{"compound": "BaRuIn2Ga", "space_group": "P4/mmm", "method": "DFT-r2SCAN", "magnitude of the Ru quadrupole coupling constant [MHz]": 4.82, "highest zero-field quadrupole resonance frequency of the Ru nuclei [MHz]": 1.45, "indium electric field gradient (Vzz) [×10²¹ V/m²]": -32.1, "(Vxx − Vyy)/Vzz at the In site": 0.09, "magnitude of the In quadrupole coupling constant [MHz]": 598, "highest zero-field quadrupole resonance frequency of the In nuclei [MHz]": 99.7}
{"compound": "Ba2Pt6InGa", "space_group": "R-3m", "method": "DFT-r2SCAN", "magnitude of the In quadrupole coupling constant [MHz]": 437, "highest zero-field quadrupole resonance frequency of the In nuclei [MHz]": 72.8, "gallium electric field gradient (Vzz) [×10²¹ V/m²]": 14.9, "(Vxx − Vyy)/Vzz at the Ga site": 0.00, "magnitude of the Ga quadrupole coupling constant [MHz]": 61.4, "highest zero-field quadrupole resonance frequency of the Ga nuclei [MHz]": 30.7}
{"compound": "HgZn2In2I6", "space_group": "P-1", "method": "r²SCAN+rVV10", "magnitude of the In quadrupole coupling constant [MHz]": 98.5, "highest zero-field quadrupole resonance frequency of the In nuclei [MHz]": 15.7}
{"compound": "LiNiPdO4", "space_group": "Imma", "method": "r²SCAN+U", "magnitude of the Ni quadrupole coupling constant [MHz]": 24.2, "highest zero-field quadrupole resonance frequency of the Ni nuclei [MHz]": 12.2}
{"compound": "NbVAl6", "space_group": "P4/mmm", "method": "DFT-r2SCAN", "magnitude of the V quadrupole coupling constant [MHz]": 6.04, "highest zero-field quadrupole resonance frequency of the V nuclei [MHz]": 1.29}
{"compound": "CaLa2Ru", "space_group": "P21/m", "method": "DFT-r2SCAN", "magnitude of the Ru quadrupole coupling constant [MHz]": 102, "highest zero-field quadrupole resonance frequency of the Ru nuclei [MHz]": 28.5}
{"compound": "KGaPo2", "space_group": "I4/mcm", "method": "r²SCAN+rVV10", "magnitude of the Ga quadrupole coupling constant [MHz]": 3.15, "highest zero-field quadrupole resonance frequency of the Ga nuclei [MHz]": 1.57, "polonium electric field gradient (Vzz) [×10²¹ V/m²]": -88.2, "(Vxx − Vyy)/Vzz at the Po site": 0.41}
{"compound": "Ti4CoNiAs2", "space_group": "Pm", "method": "DFT-r2SCAN", "magnitude of the Ni quadrupole coupling constant [MHz]": 10.0, "highest zero-field quadrupole resonance frequency of the Ni nuclei [MHz]": 5.27}
{"compound": "HfCuAu2", "space_group": "Pmmn", "method": "DFT-r2SCAN", "magnitude of the Cu quadrupole coupling constant [MHz]": 7.61, "highest zero-field quadrupole resonance frequency of the Cu nuclei [MHz]": 4.24}
{"compound": "IrIn2Ga", "space_group": "I41/amd", "method": "DFT-r2SCAN", "magnitude of the Ga quadrupole coupling constant [MHz]": 113, "highest zero-field quadrupole resonance frequency of the Ga nuclei [MHz]": 56.6}
{"compound": "Ti2NiIr2CuGa2", "space_group": "P-4m2", "method": "DFT-r2SCAN", "magnitude of the Ni quadrupole coupling constant [MHz]": 0.658, "highest zero-field quadrupole resonance frequency of the Ni nuclei [MHz]": 0.334, "copper electric field gradient (Vzz) [×10²¹ V/m²]": -0.12, "(Vxx − Vyy)/Vzz at the Cu site": 0.14, "magnitude of the Cu quadrupole coupling constant [MHz]": 0.631, "highest zero-field quadrupole resonance frequency of the Cu nuclei [MHz]": 0.316}
{"compound": "RbZrP2Se7", "space_group": "C2", "method": "r²SCAN+rVV10", "magnitude of the Zr quadrupole coupling constant [MHz]": 31.9, "highest zero-field quadrupole resonance frequency of the Zr nuclei [MHz]": 9.51, "phosphorus electric field gradient (Vzz) [×10²¹ V/m²]": 2.51, "(Vxx − Vyy)/Vzz at the P site": 0.02}
{"compound": "LaNiPtGa2", "space_group": "P4/nmm", "method": "DFT-r2SCAN", "magnitude of the Ni quadrupole coupling constant [MHz]": 8.11, "highest zero-field quadrupole resonance frequency of the Ni nuclei [MHz]": 4.05}
{"compound": "Ca2In5Bi", "space_group": "Pbam", "method": "DFT-r2SCAN", "magnitude of the Bi quadrupole coupling constant [MHz]": 630, "highest zero-field quadrupole resonance frequency of the Bi nuclei [MHz]": 104}
{"compound": "La2NiGaSi2", "space_group": "Imm2", "method": "DFT-r2SCAN", "magnitude of the Ga quadrupole coupling constant [MHz]": 8.40, "highest zero-field quadrupole resonance frequency of the Ga nuclei [MHz]": 4.34}
{"compound": "C9H7N3OS", "space_group": "P-1", "method": "r²SCAN+rVV10", "magnitude of the S quadrupole coupling constant [MHz]": 31.5, "highest zero-field quadrupole resonance frequency of the S nuclei [MHz]": 18.0}
{"compound": "Mn2Pt8Zn", "space_group": "C2/m", "method": "DFT-r2SCAN", "magnitude of the Zn quadrupole coupling constant [MHz]": 3.10, "highest zero-field quadrupole resonance frequency of the Zn nuclei [MHz]": 0.838}
{"compound": "Ac2SeS2", "space_group": "P-3m1", "method": "r²SCAN+rVV10", "magnitude of the S quadrupole coupling constant [MHz]": 0.767, "highest zero-field quadrupole resonance frequency of the S nuclei [MHz]": 0.384}
{"compound": "Rh2ZnAl", "space_group": "Pmma", "method": "DFT-r2SCAN", "magnitude of the Al quadrupole coupling constant [MHz]": 1.70, "highest zero-field quadrupole resonance frequency of the Al nuclei [MHz]": 0.452}
{"compound": "TbTiGe", "space_group": "I4/mmm", "method": "DFT-r2SCAN", "magnitude of the Ge quadrupole coupling constant [MHz]": 1.78, "highest zero-field quadrupole resonance frequency of the Ge nuclei [MHz]": 0.296}
{"compound": "VCoNiPt", "space_group": "Pmmm", "method": "DFT-r2SCAN", "magnitude of the Co quadrupole coupling constant [MHz]": 29.3, "highest zero-field quadrupole resonance frequency of the Co nuclei [MHz]": 5.79, "nickel electric field gradient (Vzz) [×10²¹ V/m²]": 1.08, "(Vxx − Vyy)/Vzz at the Ni site": 0.13, "magnitude of the Ni quadrupole coupling constant [MHz]": 4.22, "highest zero-field quadrupole resonance frequency of the Ni nuclei [MHz]": 2.12}
{"compound": "Zn2In2F7", "space_group": "C2/m", "method": "DFT-r2SCAN", "magnitude of the In quadrupole coupling constant [MHz]": 279, "highest zero-field quadrupole resonance frequency of the In nuclei [MHz]": 46.2}
{"compound": "MgPd6As", "space_group": "P4/mmm", "method": "DFT-r2SCAN", "magnitude of the As quadrupole coupling constant [MHz]": 6.02, "highest zero-field quadrupole resonance frequency of the As nuclei [MHz]": 3.01}
{"compound": "ScPdAu6", "space_group": "C2/m", "method": "DFT-r2SCAN", "magnitude of the Pd quadrupole coupling constant [MHz]": 26.7, "highest zero-field quadrupole resonance frequency of the Pd nuclei [MHz]": 7.44}
{"compound": "LiSrMnCl6", "space_group": "C2", "method": "r²SCAN+U+rVV10", "magnitude of the Sr quadrupole coupling constant [MHz]": 19.2, "highest zero-field quadrupole resonance frequency of the Sr nuclei [MHz]": 3.12, "manganese electric field gradient (Vzz) [×10²¹ V/m²]": -4.25, "(Vxx − Vyy)/Vzz at the Mn site": 0.04, "magnitude of the Mn quadrupole coupling constant [MHz]": 33.9, "highest zero-field quadrupole resonance frequency of the Mn nuclei [MHz]": 10.2}
{"compound": "rutile titanium(IV) oxide", "space_group": "P42/mnm", "method": "DFT-r2SCAN", "magnitude of the O quadrupole coupling constant [MHz]": 1.61, "highest zero-field quadrupole resonance frequency of the O nuclei [MHz]": 0.431}
{"compound": "Ag3Zn2Al2", "space_group": "P-1", "method": "DFT-r2SCAN", "magnitude of the Al quadrupole coupling constant [MHz]": 5.04, "highest zero-field quadrupole resonance frequency of the Al nuclei [MHz]": 1.44}
{"compound": "Mg2Rh3Bi", "space_group": "P-3m1", "method": "DFT-r2SCAN", "magnitude of the Bi quadrupole coupling constant [MHz]": 17.6, "highest zero-field quadrupole resonance frequency of the Bi nuclei [MHz]": 2.94}
{"compound": "ZrTaGa", "space_group": "Fmmm", "method": "DFT-r2SCAN", "magnitude of the Ta quadrupole coupling constant [MHz]": 372, "highest zero-field quadrupole resonance frequency of the Ta nuclei [MHz]": 79.3, "gallium electric field gradient (Vzz) [×10²¹ V/m²]": 6.64, "(Vxx − Vyy)/Vzz at the Ga site": 0.19, "magnitude of the Ga quadrupole coupling constant [MHz]": 27.5, "highest zero-field quadrupole resonance frequency of the Ga nuclei [MHz]": 13.8}
{"compound": "Na3MnCr2O6", "space_group": "C2/m", "method": "r²SCAN+U", "magnitude of the Cr quadrupole coupling constant [MHz]": 9.01, "highest zero-field quadrupole resonance frequency of the Cr nuclei [MHz]": 4.70}
{"compound": "Zr2Cu3Al", "space_group": "P63/mmc", "method": "DFT-r2SCAN", "magnitude of the Cu quadrupole coupling constant [MHz]": 2.95, "highest zero-field quadrupole resonance frequency of the Cu nuclei [MHz]": 1.53, "aluminum electric field gradient (Vzz) [×10²¹ V/m²]": 0.70, "(Vxx − Vyy)/Vzz at the Al site": 0.00, "magnitude of the Al quadrupole coupling constant [MHz]": 2.47, "highest zero-field quadrupole resonance frequency of the Al nuclei [MHz]": 0.740}
{"compound": "RuAsSe", "space_group": "P21/c", "method": "DFT-r2SCAN", "magnitude of the As quadrupole coupling constant [MHz]": 193, "highest zero-field quadrupole resonance frequency of the As nuclei [MHz]": 96.8, "selenium electric field gradient (Vzz) [×10²¹ V/m²]": -10.8, "(Vxx − Vyy)/Vzz at the Se site": 0.15}